Simulation summary

O/Pd(1 ML)/Ru(0001) (ε = -1.3%) by the mean of r²SCAN and BEEF-vdW -> O adsorption energy at 1/4 ML -0.69 eV, O adsorption energy from 1/4 to 1/2 ML 0 eV, O adsorption energy from 1/2 to 1 ML 1.31 eV, change in work function at 1/4 ML 0.99 eV, upright O vibration at 1/4 ML 461 cm⁻¹, energy of swapping the top two layers under oxygen -0.17 eV/atom
arsenic incorporated in the film on the germanium site surrounded by 4 titanium and 1 germanium atoms (site 7) in sample 2 of germanium contacted with amorphous Ti0.50Ge0.50 by DFT (r2SCAN) -> volume added by the dopant -0.897 Å³, energy left once the dopant is taken out 0.00017 eV, volume change left once the dopant is taken out, in size 0.028 Å³